MS1 predicts that the intermetallic TiV<sub>4</sub>Pt<sub>5</sub> (110) surface (No. 123) (7.6-Å-thick slab) has a work function of 4.7 eV.